Computed values

r²SCAN gives Ba substituting for K (8-fold site) in K2P3 (Fddd) (1 in 16) an a-axis length of 8.301 angstrom, a unit cell dimension b of 14.84 angstrom, a c-axis length of 18.57 angstrom, a ⟨d<sub>NN</sub>⟩ (dopant site, 8-fold coordination) of 3.384 angstrom and a change in average atomic volume of -0.811 %. rVV10 gives SnZrSSe<sub>3</sub> (P1, #1) an a-axis length of 3.823 angstrom, a unit cell dimension b of 6.752 angstrom, a c-axis length of 7.159 angstrom, a D<sub>calc</sub> of 5.077 g/cm3, an average nearest-neighbor distance of 2.656 angstrom and an average distance from Sn to its 6 nearest neighbors of 2.750 angstrom. r²SCAN predicts that an In substitutional on Al in Al<sub>3</sub>CuZr<sub>3</sub>Si<sub>2</sub> (P31m, #157) (1 of 9 replaced) has an a-axis length of 6.786 angstrom, a c-axis length of 3.798 angstrom, a ⟨d<sub>NN</sub>⟩ (dopant site, 12-fold coordination) of 2.901 angstrom and a change in average atomic volume of 1.464 %. r2SCAN+D3(BJ) predicts that an As substitutional on Se (site 3 of 3) in W<sub>2</sub>Se<sub>3</sub>Te (P-6m2, #187) (1 of 18 replaced) has an a-axis length of 3.358 angstrom, a c-axis length of 26.50 angstrom, a ⟨d<sub>NN</sub>⟩ (dopant site, 3-fold coordination) of 2.534 angstrom and a change in average atomic volume of -0.461 %. HSE predicts that Cl substituting for N (site 3 of 3) in Y2C3N6 (C2/m) (2.78% Cl) has an a-axis length of 14.38 angstrom, a unit cell dimension b of 3.852 angstrom, a c-axis length of 5.225 angstrom, a mean dopant–nearest-neighbour distance of 2.552 angstrom and a change in average atomic volume of 2.582 %. r²SCAN predicts that HfLi<sub>2</sub>Na<sub>2</sub>O<sub>4</sub> (C2/m, #12) has an a-axis length of 10.90 angstrom, a unit cell dimension b of 3.189 angstrom and a c-axis length of 7.735 angstrom. r²SCAN gives a N substitutional on C (site 6 of 7) in Nb<sub>2</sub>Ta<sub>3</sub>Hf<sub>2</sub>C<sub>7</sub> (I4mm, #107) (doped with 7.14% nitrogen) an a-axis length of 3.187 angstrom, a c-axis length of 31.62 angstrom, a ⟨d<sub>NN</sub>⟩ (dopant site, 6-fold coordination) of 2.288 angstrom and a change in average atomic volume of -0.296 %. HSE gives a Mg substitutional on Ca in Tl<sub>2</sub>CaO<sub>4</sub> (Cmcm, #63) (1 of 6 replaced) an a-axis length of 3.301 angstrom, a unit cell dimension b of 10.97 angstrom, a c-axis length of 10.48 angstrom, a ⟨d<sub>NN</sub>⟩ (dopant site, 6-fold coordination) of 2.326 angstrom and a change in average atomic volume of -1.325 %.